Relaxed structures from a DFT study of B on Ge's site next to Sb on Si's site in SiGe (F-43m); an ordered alloy

They can include metastable forms, forms that only their symmetry keeps from distorting, and reference structures, such as a clean host or a free molecule. Many lattices were held, and may come from another functional. Learned potentials proposed many of the starting structures, and made any amorphous part.

A supercell with the defect (1 B, 107 Ge, 1 Sb and 107 Si atoms), relaxed in r2SCAN:
216
Lattice="-0.0001 0 -16.6403 16.6402 0 0.0001 0 -16.6402 0" pbc="T T T"
Ge 2.773 -13.867 -16.638
Ge 8.302 -13.871 -16.62
Ge 5.547 -5.544 -16.638
Ge 2.777 -2.755 -16.62
Ge 8.319 -2.772 -16.638
Ge 5.545 0.002 -16.632
Ge 11.091 -0.001 -16.638
Si 1.405 -15.291 -15.269
Si 12.479 -15.255 -15.251
Si 4.197 -12.498 -15.269
Si 9.703 -12.481 -15.252
Si 15.246 -12.467 -15.261
Si 1.374 -9.7 -15.261
Si 6.938 -9.707 -15.254
Si 12.476 -9.705 -15.255
Si 4.161 -6.932 -15.251
Si 9.706 -6.931 -15.253
Si 15.252 -6.93 -15.255
Si 1.387 -4.157 -15.252
Si 6.931 -4.156 -15.251
Si 12.478 -4.159 -15.253
Si 9.703 -1.384 -15.251
Si 15.253 -1.391 -15.254
Si 6.898 -15.248 -15.217
Si 4.154 -1.352 -15.217
Ge 16.572 -13.964 -13.935
Ge 11.09 -13.87 -13.864
Ge 8.318 -11.097 -13.863
Ge 13.86 -11.096 -13.865
Ge 2.871 -11.026 -13.935
Ge 0.002 -8.314 -13.865
Ge 5.561 -8.311 -13.866
Ge 11.09 -8.32 -13.864
Ge 2.776 -5.544 -13.864
Ge 8.322 -5.543 -13.865
Ge 13.867 -5.544 -13.864
Ge 0.003 -2.772 -13.864
Ge 5.546 -2.768 -13.863
Ge 11.089 -2.775 -13.865
Ge 8.315 0.001 -13.863
Ge 13.857 -0.015 -13.866
Ge 2.792 -16.587 -13.794
Ge 5.493 -13.886 -13.794
Si 9.703 -15.254 -12.477
Si 15.238 -15.291 -12.462
Si 6.926 -12.481 -12.48
Si 12.476 -12.483 -12.477
Si 4.197 -9.692 -12.462
Si 9.703 -9.709 -12.479
Si 15.246 -9.7 -12.493
Si 1.389 -6.93 -12.478
Si 6.94 -6.928 -12.477
Si 12.477 -6.93 -12.48
Si 4.16 -4.156 -12.477
Si 9.698 -4.152 -12.477
Si 15.255 -4.157 -12.479
Si 1.387 -1.38 -12.48
Si 6.909 -1.362 -12.473
Si 12.474 -1.393 -12.477
Si 4.024 -15.118 -12.292
Sb 1.542 -12.636 -12.325
Ge 0.073 -16.587 -11.074
Ge 5.512 -16.606 -11.094
Ge 8.314 -13.87 -11.09
Ge 13.869 -13.867 -11.094
Ge 5.493 -11.167 -11.074
Ge 11.09 -11.096 -11.091
Ge 2.773 -8.322 -11.093
Ge 8.302 -8.34 -11.09
Ge 13.865 -8.318 -11.09
Ge 0.002 -5.544 -11.091
Ge 5.547 -5.546 -11.092
Ge 11.09 -5.543 -11.091
Ge 2.777 -2.767 -11.09
Ge 8.307 -2.761 -11.092
Ge 13.887 -2.755 -11.09
Ge 11.092 0 -11.091
B 2.885 -13.979 -10.982
Ge 16.572 -11.026 -10.996
Si 1.575 -15.118 -9.842
Si 4.024 -12.669 -9.842
Si 6.928 -15.261 -9.7
Si 12.481 -15.255 -9.706
Si 9.703 -12.484 -9.707
Si 15.238 -12.498 -9.67
Si 1.405 -9.692 -9.67
Si 6.898 -9.743 -9.713
Si 12.479 -9.71 -9.706
Si 4.161 -6.935 -9.706
Si 9.698 -6.942 -9.708
Si 15.256 -6.932 -9.706
Si 1.39 -4.156 -9.707
Si 6.933 -4.159 -9.705
Si 12.489 -4.152 -9.708
Si 4.167 -1.382 -9.7
Si 9.706 -1.387 -9.705
Si 15.29 -1.352 -9.712
Ge 2.773 -16.606 -8.355
Ge 0.073 -13.886 -8.374
Ge 5.512 -13.867 -8.355
Ge 2.792 -11.167 -8.374
Ge 13.875 -16.639 -8.322
Ge 11.092 -13.869 -8.32
Ge 8.315 -11.097 -8.321
Ge 13.857 -11.094 -8.306
Ge 0.001 -8.31 -8.306
Ge 5.545 -8.329 -8.322
Ge 11.091 -8.323 -8.32
Ge 8.319 -5.551 -8.321
Ge 2.775 -5.546 -8.32
Ge 13.869 -5.544 -8.32
Ge 0.004 -2.768 -8.321
Ge 5.549 -2.775 -8.318
Ge 11.097 -2.773 -8.32
Ge 8.322 -0.003 -8.317
Si 15.29 -15.248 -6.969
Si 6.909 -12.487 -6.958
Si 4.154 -9.743 -6.969
Si 1.394 -1.362 -6.958
Si 4.167 -15.26 -6.939
Si 9.706 -15.255 -6.934
Si 1.387 -12.481 -6.941
Si 12.474 -12.483 -6.927
Si 9.703 -9.71 -6.936
Si 15.253 -9.707 -6.929
Si 1.39 -6.928 -6.927
Si 6.931 -6.938 -6.936
Si 12.479 -6.933 -6.935
Si 4.162 -4.159 -6.934
Si 9.708 -4.161 -6.935
Si 15.256 -4.156 -6.936
Si 6.935 -1.389 -6.932
Si 12.484 -1.384 -6.936
Ge 2.777 -13.87 -5.553
Ge 8.307 -13.868 -5.56
Ge 13.887 -13.871 -5.565
Ge 5.546 -11.098 -5.552
Ge 2.777 -8.34 -5.565
Ge 2.774 -2.761 -5.56
Ge 0.004 0.001 -5.552
Ge 0.003 -11.097 -5.548
Ge 11.089 -11.096 -5.545
Ge 8.319 -8.323 -5.548
Ge 13.866 -8.319 -5.545
Ge 5.546 -5.551 -5.548
Ge 0.002 -5.543 -5.545
Ge 11.094 -5.548 -5.547
Ge 8.322 -2.776 -5.545
Ge 13.869 -2.772 -5.548
Ge 5.549 -0.003 -5.545
Ge 11.097 0 -5.548
Si 1.39 -15.254 -4.164
Si 6.933 -15.255 -4.161
Si 12.489 -15.252 -4.169
Si 4.16 -12.483 -4.164
Si 9.698 -12.483 -4.169
Si 15.255 -12.481 -4.163
Si 1.388 -9.709 -4.164
Si 6.931 -9.71 -4.164
Si 12.478 -9.707 -4.161
Si 4.159 -6.943 -4.169
Si 9.705 -6.934 -4.161
Si 15.254 -6.931 -4.161
Si 1.39 -4.152 -4.169
Si 6.932 -4.161 -4.159
Si 12.48 -4.159 -4.161
Si 4.162 -1.387 -4.161
Si 9.708 -1.385 -4.159
Si 15.256 -1.384 -4.164
Ge 0.002 -13.87 -2.776
Ge 5.547 -13.869 -2.775
Ge 11.09 -13.869 -2.777
Ge 2.776 -11.096 -2.776
Ge 8.322 -11.096 -2.778
Ge 13.867 -11.097 -2.776
Ge 0.003 -8.32 -2.777
Ge 5.547 -8.323 -2.776
Ge 11.093 -8.321 -2.774
Ge 2.775 -5.544 -2.777
Ge 8.32 -5.548 -2.773
Ge 13.867 -5.547 -2.774
Ge 0.002 -2.775 -2.778
Ge 5.546 -2.773 -2.769
Ge 11.094 -2.774 -2.773
Ge 2.775 0 -2.774
Ge 8.319 0 -2.769
Ge 13.869 -0.001 -2.776
Si 4.161 -15.255 -1.385
Si 9.698 -15.252 -1.378
Si 15.256 -15.255 -1.388
Si 1.389 -12.483 -1.391
Si 6.94 -12.483 -1.393
Si 12.477 -12.48 -1.39
Si 4.161 -9.71 -1.388
Si 9.706 -9.707 -1.389
Si 15.252 -9.705 -1.39
Si 1.387 -6.93 -1.39
Si 6.932 -6.933 -1.387
Si 12.479 -6.932 -1.388
Si 4.159 -4.152 -1.378
Si 9.705 -4.159 -1.386
Si 15.254 -4.159 -1.389
Si 1.39 -1.393 -1.393
Si 6.931 -1.384 -1.382
Si 12.479 -1.385 -1.387
Ge 13.865 -13.871 -0.002
Ge 0.002 -11.096 -0.007
Ge 5.561 -11.094 -0.01
Ge 11.09 -11.097 0
Ge 2.777 -8.318 -0.002
Ge 8.322 -8.319 -0.001
Ge 13.866 -8.32 0
Ge 0.003 -5.544 0
Ge 11.093 -5.547 0.001
Ge 13.866 -2.775 -0.001
Ge 0.001 -0.015 -0.01

A supercell with the defect (1 B, 255 Ge, 1 Sb and 255 Si atoms), relaxed in r2SCAN:
512
Lattice="-0.0002 0 -22.1871 22.187 0 0.0002 0 -22.187 0" pbc="T T T"
Si 1.387 -20.801 -20.802
Si 6.933 -20.8 -20.8
Si 12.48 -20.8 -20.8
Si 18.027 -20.8 -20.8
Si 4.16 -18.027 -20.8
Si 9.706 -18.026 -20.8
Si 15.253 -18.027 -20.8
Si 20.801 -18.027 -20.801
Si 1.387 -15.254 -20.801
Si 6.933 -15.254 -20.8
Si 12.479 -15.254 -20.799
Si 18.027 -15.254 -20.801
Si 4.161 -12.481 -20.801
Si 9.708 -12.48 -20.802
Si 15.253 -12.479 -20.801
Si 20.8 -12.48 -20.801
Si 1.387 -9.707 -20.801
Si 6.933 -9.707 -20.801
Si 12.48 -9.707 -20.801
Si 18.027 -9.707 -20.801
Si 4.16 -6.934 -20.801
Si 9.706 -6.933 -20.801
Si 15.253 -6.933 -20.801
Si 20.8 -6.933 -20.801
Si 1.386 -4.16 -20.801
Si 6.933 -4.16 -20.8
Si 12.48 -4.16 -20.8
Si 18.027 -4.16 -20.8
Si 4.16 -1.386 -20.799
Si 9.706 -1.386 -20.8
Si 15.253 -1.387 -20.8
Si 20.8 -1.387 -20.801
Ge 2.773 -22.184 -19.41
Ge 0.001 -19.417 -19.417
Ge 5.547 -19.413 -19.411
Ge 11.093 -19.414 -19.413
Ge 16.64 -19.414 -19.413
Ge 2.774 -16.64 -19.413
Ge 8.319 -16.64 -19.411
Ge 13.867 -16.641 -19.413
Ge 19.414 -16.641 -19.414
Ge 0 -13.869 -19.416
Ge 5.547 -13.867 -19.414
Ge 11.09 -13.867 -19.41
Ge 16.639 -13.869 -19.415
Ge 2.775 -11.094 -19.416
Ge 8.323 -11.095 -19.417
Ge 13.866 -11.094 -19.413
Ge 19.413 -11.095 -19.415
Ge 0.002 -8.32 -19.415
Ge 5.547 -8.32 -19.414
Ge 11.093 -8.32 -19.414
Ge 16.64 -8.321 -19.414
Ge 2.776 -5.545 -19.415
Ge 8.32 -5.547 -19.413
Ge 13.867 -5.547 -19.413
Ge 19.414 -5.547 -19.414
Ge 0 -2.773 -19.414
Ge 5.547 -2.773 -19.413
Ge 11.093 -2.773 -19.414
Ge 16.64 -2.773 -19.413
Ge 8.32 0 -19.413
Ge 13.867 0 -19.414
Ge 19.414 0 -19.413
Si 4.16 -20.795 -18.021
Si 9.706 -20.799 -18.027
Si 15.253 -20.8 -18.027
Si 20.8 -20.8 -18.028
Si 1.388 -18.032 -18.031
Si 6.932 -18.026 -18.024
Si 12.479 -18.027 -18.027
Si 18.027 -18.027 -18.027
Si 4.161 -15.255 -18.026
Si 9.701 -15.253 -18.021
Si 15.253 -15.254 -18.027
Si 20.802 -15.254 -18.027
Si 1.389 -12.483 -18.03
Si 6.939 -12.482 -18.031
Si 12.48 -12.48 -18.027
Si 18.025 -12.48 -18.029
Si 4.161 -9.709 -18.028
Si 9.707 -9.707 -18.028
Si 15.253 -9.707 -18.027
Si 20.799 -9.705 -18.029
Si 1.387 -6.932 -18.029
Si 6.933 -6.933 -18.027
Si 12.48 -6.933 -18.027
Si 18.026 -6.933 -18.027
Si 4.16 -4.159 -18.027
Si 9.707 -4.16 -18.027
Si 15.253 -4.16 -18.027
Si 20.8 -4.16 -18.027
Si 1.386 -1.386 -18.027
Si 6.933 -1.386 -18.027
Si 12.48 -1.386 -18.027
Si 18.027 -1.386 -18.027
Ge 2.776 -19.401 -16.626
Ge 8.32 -19.413 -16.639
Ge 13.867 -19.414 -16.64
Ge 19.413 -19.415 -16.641
Ge 0 -16.651 -16.647
Ge 5.546 -16.64 -16.634
Ge 11.092 -16.641 -16.639
Ge 16.64 -16.641 -16.64
Ge 2.773 -13.867 -16.638
Ge 8.308 -13.869 -16.626
Ge 13.866 -13.867 -16.64
Ge 19.412 -13.87 -16.642
Ge 0.002 -11.096 -16.646
Ge 5.557 -11.094 -16.647
Ge 11.092 -11.094 -16.64
Ge 16.639 -11.095 -16.64
Ge 2.777 -8.318 -16.642
Ge 8.321 -8.32 -16.641
Ge 13.866 -8.32 -16.64
Ge 19.413 -8.32 -16.64
Ge 0.002 -5.546 -16.64
Ge 5.547 -5.547 -16.64
Ge 11.093 -5.547 -16.64
Ge 16.64 -5.547 -16.64
Ge 2.774 -2.773 -16.64
Ge 8.32 -2.773 -16.64
Ge 13.867 -2.773 -16.64
Ge 19.414 -2.773 -16.64
Ge 0.001 0.001 -16.64
Ge 5.547 0.001 -16.639
Ge 11.093 0 -16.64
Ge 16.64 0 -16.64
Si 1.387 -20.799 -15.253
Si 6.931 -20.798 -15.252
Si 12.479 -20.8 -15.253
Si 18.026 -20.8 -15.253
Si 9.704 -18.025 -15.252
Si 15.253 -18.027 -15.253
Si 20.801 -18.031 -15.253
Si 1.407 -15.29 -15.266
Si 12.479 -15.253 -15.253
Si 18.026 -15.254 -15.251
Si 4.197 -12.501 -15.266
Si 9.705 -12.48 -15.253
Si 15.252 -12.48 -15.253
Si 20.794 -12.469 -15.26
Si 1.375 -9.7 -15.26
Si 6.937 -9.707 -15.253
Si 12.479 -9.707 -15.254
Si 18.025 -9.705 -15.255
Si 4.161 -6.933 -15.251
Si 9.707 -6.933 -15.253
Si 15.253 -6.933 -15.254
Si 20.799 -6.932 -15.255
Si 1.387 -4.159 -15.253
Si 6.933 -4.16 -15.253
Si 12.48 -4.16 -15.254
Si 18.027 -4.16 -15.254
Si 4.16 -1.386 -15.253
Si 9.706 -1.386 -15.253
Si 15.253 -1.387 -15.254
Si 20.8 -1.386 -15.254
Si 4.155 -17.998 -15.224
Si 6.904 -15.248 -15.224
Ge 0.003 -19.412 -13.864
Ge 5.546 -19.409 -13.865
Ge 11.092 -19.413 -13.867
Ge 16.637 -19.417 -13.866
Ge 19.406 -16.651 -13.866
Ge 8.315 -16.64 -13.865
Ge 13.866 -16.64 -13.867
Ge 22.12 -13.965 -13.934
Ge 11.092 -13.868 -13.866
Ge 16.638 -13.869 -13.866
Ge 8.318 -11.097 -13.864
Ge 13.866 -11.094 -13.867
Ge 19.408 -11.096 -13.865
Ge 2.871 -11.027 -13.934
Ge 0.002 -8.314 -13.865
Ge 5.558 -8.313 -13.866
Ge 11.092 -8.321 -13.866
Ge 16.639 -8.32 -13.865
Ge 2.775 -5.545 -13.866
Ge 8.323 -5.544 -13.866
Ge 13.866 -5.547 -13.867
Ge 19.413 -5.546 -13.865
Ge 0 -2.773 -13.867
Ge 5.547 -2.773 -13.867
Ge 11.094 -2.773 -13.867
Ge 16.64 -2.773 -13.867
Ge 2.774 0.001 -13.866
Ge 8.319 0.001 -13.867
Ge 13.866 0 -13.867
Ge 19.414 0.001 -13.866
Ge 2.796 -16.592 -13.798
Ge 5.498 -13.89 -13.798
Si 4.159 -20.798 -12.479
Si 9.702 -20.796 -12.48
Si 15.252 -20.801 -12.48
Si 20.801 -20.799 -12.48
Si 1.387 -18.02 -12.48
Si 6.914 -18.008 -12.475
Si 12.479 -18.027 -12.48
Si 18.023 -18.032 -12.479
Si 9.704 -15.253 -12.479
Si 15.252 -15.254 -12.479
Si 20.788 -15.29 -12.459
Si 6.926 -12.48 -12.48
Si 12.479 -12.48 -12.48
Si 18.024 -12.483 -12.478
Si 4.196 -9.694 -12.459
Si 9.705 -9.708 -12.48
Si 15.253 -9.707 -12.48
Si 20.794 -9.7 -12.492
Si 1.389 -6.931 -12.478
Si 6.939 -6.929 -12.479
Si 12.48 -6.934 -12.481
Si 18.025 -6.932 -12.48
Si 4.161 -4.159 -12.479
Si 9.708 -4.159 -12.48
Si 15.253 -4.16 -12.481
Si 20.801 -4.159 -12.48
Si 1.386 -1.386 -12.48
Si 6.933 -1.386 -12.48
Si 12.479 -1.386 -12.481
Si 18.027 -1.386 -12.48
Si 4.027 -15.121 -12.293
Sb 1.541 -12.635 -12.326
Ge 11.091 -22.185 -11.094
Ge 16.644 -22.184 -11.093
Ge 2.776 -19.408 -11.091
Ge 8.312 -19.406 -11.094
Ge 13.867 -19.414 -11.093
Ge 19.427 -19.401 -11.091
Ge 0.069 -16.592 -11.07
Ge 5.515 -16.609 -11.096
Ge 11.093 -16.64 -11.093
Ge 16.64 -16.64 -11.093
Ge 8.315 -13.869 -11.091
Ge 13.866 -13.867 -11.093
Ge 19.415 -13.867 -11.094
Ge 5.498 -11.163 -11.07
Ge 11.092 -11.095 -11.092
Ge 16.638 -11.094 -11.092
Ge 2.773 -8.322 -11.094
Ge 8.308 -8.334 -11.091
Ge 13.866 -8.32 -11.093
Ge 19.412 -8.318 -11.09
Ge 11.09 -5.55 -11.093
Ge 0 -5.545 -11.092
Ge 5.547 -5.547 -11.093
Ge 16.639 -5.545 -11.091
Ge 2.773 -2.773 -11.094
Ge 8.32 -2.773 -11.093
Ge 13.866 -2.773 -11.094
Ge 19.414 -2.773 -11.093
Ge 0.001 0.001 -11.093
Ge 5.547 0.001 -11.094
B 2.884 -13.978 -10.983
Ge 22.12 -11.027 -10.996
Si 1.574 -15.121 -9.839
Si 4.027 -12.667 -9.839
Si 1.388 -20.798 -9.708
Si 6.933 -20.8 -9.706
Si 12.48 -20.8 -9.707
Si 18.033 -20.794 -9.707
Si 4.166 -18.022 -9.701
Si 9.706 -18.027 -9.706
Si 15.253 -18.027 -9.706
Si 20.83 -17.998 -9.712
Si 6.929 -15.259 -9.701
Si 12.479 -15.254 -9.707
Si 18.028 -15.255 -9.706
Si 9.704 -12.482 -9.708
Si 15.252 -12.481 -9.706
Si 20.788 -12.501 -9.67
Si 1.407 -9.694 -9.67
Si 6.904 -9.737 -9.712
Si 12.479 -9.707 -9.707
Si 18.026 -9.709 -9.706
Si 4.161 -6.935 -9.706
Si 9.701 -6.94 -9.707
Si 15.253 -6.934 -9.707
Si 20.802 -6.933 -9.706
Si 1.387 -4.159 -9.706
Si 6.933 -4.16 -9.706
Si 12.479 -4.161 -9.707
Si 18.027 -4.159 -9.707
Si 4.16 -1.386 -9.707
Si 9.707 -1.387 -9.707
Si 15.254 -1.386 -9.707
Si 20.8 -1.386 -9.707
Ge 2.771 -16.609 -8.351
Ge 0.069 -13.89 -8.369
Ge 5.515 -13.865 -8.351
Ge 2.796 -11.163 -8.369
Ge 0.002 -19.409 -8.321
Ge 5.548 -19.415 -8.319
Ge 11.094 -19.414 -8.321
Ge 16.642 -19.413 -8.32
Ge 8.321 -16.642 -8.319
Ge 13.867 -16.64 -8.32
Ge 19.42 -16.64 -8.321
Ge 11.093 -13.867 -8.32
Ge 16.64 -13.868 -8.32
Ge 8.315 -11.096 -8.321
Ge 13.866 -11.093 -8.32
Ge 19.406 -11.094 -8.309
Ge 0 -8.313 -8.309
Ge 5.546 -8.326 -8.321
Ge 11.092 -8.321 -8.32
Ge 16.64 -8.32 -8.32
Ge 2.774 -5.547 -8.32
Ge 8.319 -5.549 -8.32
Ge 13.867 -5.547 -8.319
Ge 19.414 -5.547 -8.32
Ge 0 -2.773 -8.32
Ge 5.547 -2.773 -8.32
Ge 11.093 -2.774 -8.32
Ge 16.64 -2.773 -8.319
Ge 2.773 0.001 -8.32
Ge 8.32 0 -8.321
Ge 13.867 0 -8.32
Ge 19.415 0.001 -8.32
Si 1.392 -18.008 -6.953
Si 20.83 -15.248 -6.962
Si 6.914 -12.486 -6.953
Si 4.155 -9.737 -6.962
Si 4.161 -20.8 -6.934
Si 9.707 -20.8 -6.934
Si 15.254 -20.8 -6.934
Si 20.802 -20.798 -6.935
Si 6.935 -18.028 -6.932
Si 12.48 -18.027 -6.934
Si 18.03 -18.026 -6.935
Si 4.165 -15.259 -6.938
Si 9.706 -15.254 -6.933
Si 15.253 -15.254 -6.933
Si 1.387 -12.481 -6.941
Si 12.479 -12.48 -6.934
Si 18.023 -12.482 -6.928
Si 9.704 -9.708 -6.935
Si 15.253 -9.707 -6.933
Si 20.801 -9.707 -6.93
Si 1.388 -6.929 -6.928
Si 6.932 -6.936 -6.935
Si 12.479 -6.933 -6.934
Si 18.027 -6.933 -6.934
Si 4.16 -4.16 -6.933
Si 9.706 -4.161 -6.934
Si 15.253 -4.16 -6.933
Si 20.801 -4.16 -6.933
Si 1.387 -1.386 -6.934
Si 6.933 -1.386 -6.934
Si 12.48 -1.387 -6.933
Si 18.027 -1.386 -6.934
Ge 2.772 -19.406 -5.555
Ge 0.002 -16.64 -5.551
Ge 2.776 -13.869 -5.552
Ge 8.312 -13.866 -5.555
Ge 19.427 -13.869 -5.559
Ge 5.546 -11.096 -5.551
Ge 2.776 -8.334 -5.559
Ge 8.321 -19.415 -5.546
Ge 13.867 -19.413 -5.547
Ge 19.415 -19.413 -5.547
Ge 5.548 -16.642 -5.545
Ge 11.094 -16.64 -5.546
Ge 16.642 -16.64 -5.548
Ge 13.867 -13.867 -5.547
Ge 0.003 -11.097 -5.548
Ge 11.092 -11.094 -5.547
Ge 16.637 -11.095 -5.544
Ge 8.32 -8.322 -5.547
Ge 13.867 -8.32 -5.547
Ge 19.413 -8.32 -5.546
Ge 0.001 -5.544 -5.544
Ge 5.547 -5.549 -5.548
Ge 11.093 -5.547 -5.546
Ge 16.64 -5.547 -5.547
Ge 2.773 -2.773 -5.547
Ge 8.32 -2.774 -5.547
Ge 13.867 -2.773 -5.547
Ge 19.414 -2.773 -5.547
Ge 0 0.001 -5.548
Ge 5.546 0 -5.546
Ge 11.094 0 -5.547
Ge 16.64 0 -5.546
Si 1.387 -20.796 -4.164
Si 6.933 -20.8 -4.16
Si 12.48 -20.8 -4.16
Si 18.027 -20.799 -4.161
Si 4.161 -18.027 -4.161
Si 9.707 -18.027 -4.16
Si 15.254 -18.026 -4.161
Si 20.802 -18.025 -4.163
Si 1.388 -15.253 -4.163
Si 6.933 -15.254 -4.161
Si 12.48 -15.254 -4.16
Si 18.033 -15.253 -4.166
Si 4.159 -12.482 -4.163
Si 9.702 -12.481 -4.164
Si 15.252 -12.48 -4.159
Si 20.801 -12.48 -4.162
Si 1.387 -9.708 -4.162
Si 6.931 -9.708 -4.163
Si 12.479 -9.707 -4.16
Si 18.026 -9.707 -4.16
Si 4.16 -6.94 -4.166
Si 9.706 -6.934 -4.161
Si 15.253 -6.933 -4.16
Si 20.801 -6.933 -4.16
Si 1.387 -4.159 -4.159
Si 6.933 -4.161 -4.161
Si 12.48 -4.16 -4.16
Si 18.027 -4.16 -4.16
Si 4.16 -1.387 -4.16
Si 9.707 -1.387 -4.16
Si 15.253 -1.386 -4.16
Si 20.8 -1.386 -4.16
Ge 2.773 -22.185 -2.776
Ge 0 -19.413 -2.775
Ge 5.546 -19.414 -2.773
Ge 11.094 -19.413 -2.773
Ge 16.64 -19.414 -2.773
Ge 2.773 -16.64 -2.774
Ge 8.32 -16.64 -2.773
Ge 13.867 -16.64 -2.773
Ge 19.415 -16.641 -2.774
Ge 0.001 -13.868 -2.775
Ge 5.547 -13.867 -2.774
Ge 11.091 -13.867 -2.776
Ge 16.644 -13.867 -2.776
Ge 2.774 -11.095 -2.775
Ge 8.319 -11.094 -2.775
Ge 13.867 -11.094 -2.773
Ge 19.414 -11.094 -2.774
Ge 0.001 -8.321 -2.775
Ge 5.547 -8.321 -2.774
Ge 11.093 -8.32 -2.773
Ge 16.64 -8.32 -2.773
Ge 2.773 -5.55 -2.777
Ge 8.32 -5.547 -2.773
Ge 13.867 -5.547 -2.773
Ge 19.414 -5.547 -2.773
Ge 0 -2.773 -2.773
Ge 5.547 -2.774 -2.773
Ge 11.094 -2.773 -2.773
Ge 16.64 -2.773 -2.773
Ge 8.32 0 -2.773
Ge 13.867 0 -2.773
Ge 19.413 0 -2.773
Si 4.16 -20.8 -1.387
Si 9.707 -20.8 -1.387
Si 15.253 -20.8 -1.387
Si 20.8 -20.8 -1.387
Si 1.387 -18.027 -1.387
Si 6.933 -18.027 -1.387
Si 12.48 -18.027 -1.387
Si 18.027 -18.027 -1.387
Si 4.16 -15.254 -1.387
Si 9.707 -15.254 -1.387
Si 15.254 -15.254 -1.388
Si 20.8 -15.253 -1.387
Si 1.387 -12.48 -1.388
Si 6.933 -12.48 -1.387
Si 12.479 -12.48 -1.388
Si 18.027 -12.48 -1.387
Si 4.16 -9.707 -1.387
Si 9.706 -9.707 -1.387
Si 15.253 -9.707 -1.387
Si 20.8 -9.707 -1.388
Si 1.386 -6.934 -1.387
Si 6.933 -6.933 -1.387
Si 12.48 -6.933 -1.387
Si 18.027 -6.933 -1.387
Si 4.16 -4.161 -1.388
Si 9.707 -4.16 -1.387
Si 15.253 -4.16 -1.387
Si 20.8 -4.16 -1.387
Si 1.386 -1.386 -1.388
Si 6.933 -1.387 -1.387
Si 12.48 -1.387 -1.387
Si 18.027 -1.386 -1.387
Ge 2.773 -19.414 0
Ge 8.32 -19.413 0
Ge 13.867 -19.414 0
Ge 19.414 -19.414 0
Ge 0 -16.64 -0.001
Ge 5.547 -16.64 0
Ge 11.093 -16.64 0
Ge 16.641 -16.641 0
Ge 2.773 -13.867 -0.001
Ge 8.32 -13.867 0
Ge 13.866 -13.867 0
Ge 19.414 -13.867 0
Ge 0 -11.094 -0.001
Ge 5.547 -11.093 -0.001
Ge 11.094 -11.094 0
Ge 16.64 -11.094 0
Ge 2.774 -8.32 0
Ge 8.32 -8.32 0
Ge 13.867 -8.32 0
Ge 19.414 -8.32 0
Ge 0 -5.547 0
Ge 5.547 -5.547 0
Ge 11.094 -5.547 0
Ge 16.64 -5.547 0
Ge 2.773 -2.773 0
Ge 8.32 -2.773 0
Ge 13.867 -2.773 0
Ge 19.414 -2.773 0
Ge 0 0 0
Ge 5.547 0 0
Ge 11.094 0 0
Ge 16.64 0 0
